[r2SCAN] Ti2Y2Si3 (space group P2_1/c, no. 14): magnetic moment = 0.00 μB/atom
[r²SCAN+U] Ag2VO(P2O7) (space group P21/c) (remark: the magnetic order is undecided): largest atomic moment = 0.76 μB, magnetisation = 0.04 T, lead of parallel spins over the best other order = -1 meV per magnetic atom
[r2SCAN] ZrZnN (space group P3m1, no. 156): formation energy = -0.67 eV/atom
[r²SCAN+U] Fe2Cu20O13 (space group C2, no. 5): shear modulus = 10 GPa, Young's modulus = 29 GPa
[r2SCAN] SnPtMnLi (space group F-43m, no. 216): bulk modulus = 111 GPa
[r2SCAN] Zr2AlNi2N5 (space group P3m1, no. 156) (remark: the magnetic order is undecided): magnetic moment = 0.00 μB/atom
[r²SCAN+U] KSr2LaFe2Os2O12 (space group P4/mmm): formation energy = -2.22 eV/atom
[r2SCAN] HfMo3O6 (space group C2): formation energy = -2.29 eV/atom